Calculations on IrO6W [P4/mmm] with PET-MAD-S 1.6 (machine-learned potential) yield a wavenumber of the lowest-lying optical phonon at the Brillouin zone centre (negative if imaginary) of -112.5 cm-1. With r²SCAN+SOC, we obtain for CGe2Pb3 [P3m1] a volume per atom of 27 A^3/atom.